First-principles data

According to r2SCAN on r2SCAN+rVV10 geometries, a C atom (in C9H10O3Ru; bonded to O and Ru, and to 3 Ru of the surface) of reacted tricarbonyl(2,3-dimethylbutadiene)ruthenium (split into C8H10O2Ru (on Ru) and CO (on Ru)) on pristine ruthenium (0001) substrate (at a coverage of 0.99/nm²) (remark: other products may be lower) has a Bader charge of C (ground state) of 0.46 e, a Bader charge of C (with the core hole, counting its charge) of -0.24 e and an adsorbate's gain of Bader electrons with the core hole (which overstates the charge transfer) of 1.11.
At the r2SCAN on r2SCAN+rVV10 geometries level, a C atom (in CH3; bonded to 3 H, and to Si of the surface) of reacted AlMeCl2 (split into AlCl2 (on Si) and CH3 (on Si)) on clean Si(100)-p(2×2) surface with asymmetric dimers (at a coverage of 0.85/nm²) (remark: other products may be lower) shows a Bader charge of C (ground state) of -0.62 e, a Bader charge of C (with the core hole, counting its charge) of -1.40 e and an adsorbate's gain of Bader electrons with the core hole (which overstates the charge transfer) of 0.25.
According to r2SCAN on r2SCAN+rVV10 geometries, a C atom (bonded to H and 2 C, and to Mo of the surface; C-C 1.43 to 1.45 Å, C-surface Mo 2.58 Å) of intact adsorbed aniline on pristine molybdenum (110) substrate (at a coverage of 0.89/nm²) has a Bader charge of C (ground state) of -0.23 e, a Bader charge of C (with the core hole, counting its charge) of -1.25 e and an adsorbate's gain of Bader electrons with the core hole (which overstates the charge transfer) of 0.84.
At the r2SCAN on r2SCAN+rVV10 geometries level, a C atom (in C3H9Si; bonded to 3 H and Si; one of 3 alike) of reacted SiMe3Cl (split into C3H9Si (on N) and Cl (on Hf)) on aminated monoclinic HfO₂(001) (bridging NH₂: 3.8 nm⁻², bridging OH: 3.8 nm⁻²) (at a coverage of 0.95/nm²) (remark: the surface is metastable, as it has a lower form; other products may be lower) shows a Bader charge of C (ground state) of -0.77 e, a Bader charge of C (with the core hole, counting its charge) of -1.36 e, an adsorbate's gain of Bader electrons with the core hole (which overstates the charge transfer) of 0.11 and a range of the initial-state C 1s shifts over the like atoms (highest less lowest) of 0.07 eV.
According to r2SCAN on r2SCAN+rVV10 geometries, a C atom (in C5H9N2, which has no bond to the surface; bonded to 3 H and N; one of 2 alike) of reacted 1,3-dimethylimidazol-2-ylidene (turned into C5H9N2 (with H from the slab, with no bond to the surface)) on α-cristobalite SiO2(101) with 4.9 single silanols per nm² (coverage 0.61 per nm²) (remark: other products may be lower) has a Bader charge of C (ground state) of 0.33 e, a Bader charge of C (with the core hole, counting its charge) of -0.77 e, an adsorbate's gain of Bader electrons with the core hole (which overstates the charge transfer) of 0.08 and a range of the initial-state C 1s shifts over the like atoms (highest less lowest) of 0.27 eV.
According to r2SCAN on r2SCAN+rVV10 geometries, a C atom (in C14H17Ru; bonded to 3 C and Ru; one of 2 alike) of the adsorbed product of the step Ru(EtCp)2 → C14H17Ru* + H* (Ru(EtCp)2 dissociates at a C-H bond of an ethyl's CH3) on 0.25 ML O(fcc)/Ir(111)-(2×2) (at a coverage of 0.98/nm²) (remark: the product may have lower forms) has a Bader charge of C (ground state) of -0.13 e, a Bader charge of C (with the core hole, counting its charge) of -1.18 e and an adsorbate's gain of Bader electrons with the core hole (which overstates the charge transfer) of 0.47.
At the r2SCAN on r2SCAN+rVV10 geometries level, a C atom (in a molecule with no bond to the surface; bonded to H and 2 C) of intact adsorbed acetylacetone (enol) on α-Al₂O₃ (0001) (hydroxylated, bridging OH: 15.3 nm⁻²) (at a coverage of 0.73/nm²) shows a Bader charge of C (ground state) of 0.11 e, a Bader charge of C (with the core hole, counting its charge) of -1.26 e and an adsorbate's gain of Bader electrons with the core hole (which overstates the charge transfer) of 0.09.
At the r2SCAN on r2SCAN+rVV10 geometries level, a C atom (bonded to 3 H and C) of intact adsorbed EtSH on clean (001)-oriented C54 TiSi₂ surface (at a coverage of 0.64/nm²) (remark: the thin slab distorts; the surface is metastable, as it has a lower form) shows a Bader charge of C (ground state) of 0.01 e.
At the r2SCAN on r2SCAN+rVV10 geometries level, a C atom (bonded to H, N and C, and to N of the surface; one of 2 alike) of intact adsorbed pyridine on bare (0001) β-Si₃N₄ (at a coverage of 0.67/nm²) (remark: the surface is metastable, as it has a lower form) shows a Bader charge of C (ground state) of 0.63 e, a Bader charge of C (with the core hole, counting its charge) of -0.46 e, an adsorbate's gain of Bader electrons with the core hole (which overstates the charge transfer) of 0.77 and a range of the initial-state C 1s shifts over the like atoms (highest less lowest) of 0.32 eV.